Calculated properties

When Ta4C2SiGe (space group P-6m2, hexagonal) is calculated with LDA, the density of electronic states g(E) within roughly 0.2 eV on either side of the Fermi level is 0.316 states/eV per atom.
We ran PBEsol on TaZnBi (space group I4/mmm, tetragonal) and found that its bulk modulus B0 is 89 GPa.
When BaAuZnGe2 (space group I4mm, tetragonal) is calculated with PBEsol, the resistivity–mean free path product in the basal plane is 21.98 10⁻¹⁶ Ω m², the out-of-plane (c-axis) ρλ product is 20.29 10⁻¹⁶ Ω m², the VRH Poisson's ratio is 0.291, the longitudinal acoustic velocity (polycrystalline average) is 3.721 km s⁻¹, the shear sound speed (polycrystalline) is 2.021 km s⁻¹ and the Debye temperature from elastic wave velocities is 240.3 K.
When Pd3PtPb4 (space group Pm, monoclinic) is calculated with HSE12s+SOC, the computed band gap is 0.00 eV.
When KCaAs (space group P4/nmm) is calculated with PBEsol, the computed direct gap Eg,dir is 1.546 eV.
We ran r2SCAN+rVV10 on ScInAlN3 (space group P3m1, trigonal) and found that its cell volume per atom is 10.8 Å³/atom.
We ran PBEsol on WPtCu (space group P4/nmm) (+1% biaxial strain in the (110) plane) (remark: without LO-TO splitting) and found that its top zone-centre optical mode is 229 cm^-1.
When LaNiCu2 (space group R3m, rhombohedral) is calculated with SCAN, the density of electronic states g(E) within roughly 0.2 eV on either side of the Fermi level is 0.509 states/eV per atom and the mean magnitude of the group velocity on the Fermi surface is 3.836 10⁵ m/s.
We ran GFN1-xTB (tight binding) on Ge2Sn3 (space group R3m, rhombohedral) and found that its cell volume per atom is 29.4 Å³/atom.
When L10 CrPt is calculated with HSE06, the computed band gap is 0.00 eV.
We ran r2SCAN+D3(BJ) on HfSnSe4 (space group P2/m, monoclinic) (remark: without LO-TO splitting) and found that its top zone-centre optical mode is 238 cm^-1.
We ran r2SCAN on La3Zn2Ga (space group Cmmm, orthorhombic) and found that its heat of formation is -0.43 eV atom⁻¹.